{"formula": "reaction AlH3(N(CH3)3)* → AlH3* + N(CH3)3* on Al-terminated Al3Ta(110) precovered with 17.9 Ta per nm²", "case": "1.4 nm² cell", "xc": "rev-vdW-DF2", "remark": "further bonds break past the saddle", "r(Al···N) of the scissile bond in the transition structure [Å]": 3.04, "magnitude of the TS imaginary frequency with the slab atoms held fixed [cm-1]": 56, "net atomic Bader charges summed over the adsorbate in the transition state [e]": -0.77, "zero-point energy contribution to the forward activation barrier [eV]": -0.10}
{"formula": "reaction Al(N(CH3)2)* → Al* + N(CH3)2* on Al/Ru-terminated RuAl(110)", "xc": "rev-vdW-DF2", "r(Al···N) of the scissile bond in the transition structure [Å]": 2.34, "magnitude of the TS imaginary frequency with the slab atoms held fixed [cm-1]": 196, "net atomic Bader charges summed over the adsorbate in the transition state [e]": 0.41, "zero-point energy contribution to the forward activation barrier [eV]": -0.04}
{"formula": "the reaction AlH3(N(CH3)3)* → AlH3* + N(CH3)3* on Al-terminated Al3Ti(110) precovered with 15.0 F per nm²", "case": "1.4 nm² cell", "xc": "rev-vdW-DF2", "remark": "the surface itself rearranges; counts from the reactant's rearranged layer; may include a further rebuilding of the surface", "r(Al···N) of the scissile bond in the transition structure [Å]": 2.81, "magnitude of the TS imaginary frequency with the slab atoms held fixed [cm-1]": 134, "net atomic Bader charges summed over the adsorbate in the transition state [e]": 0.12, "zero-point energy contribution to the forward activation barrier [eV]": -0.03}
{"formula": "the reaction Al(N(CH3)2)3* → Al(N(CH3)2)2* + N(CH3)2* on Al-terminated θ-CuAl2(001) precovered with 15.9 Al per nm²", "case": "1.83 nm² cell", "xc": "rev-vdW-DF2", "remark": "the surface itself rearranges", "r(Al···N) of the scissile bond in the transition structure [Å]": 3.18, "magnitude of the TS imaginary frequency with the slab atoms held fixed [cm-1]": 48, "zero-point energy contribution to the forward activation barrier [eV]": -0.04}
{"formula": "elementary step Al(N(CH3)2)Cl* → N(CH3)2* + AlCl* on Ni2Al3(10-11) (Al termination)", "xc": "rev-vdW-DF2", "r(Al···N) of the scissile bond in the transition structure [Å]": 2.97, "magnitude of the TS imaginary frequency with the slab atoms held fixed [cm-1]": 153, "zero-point energy contribution to the forward activation barrier [eV]": -0.05}